Computed values

We ran DFT (PBE) on a neutral germanium-site vacancy (site 4 of 5) in Ge5C (space group P-1) (24-atom simulation cell) and found that its density of states within about 0.4 eV of the Fermi level is 0.258 states/eV per atom.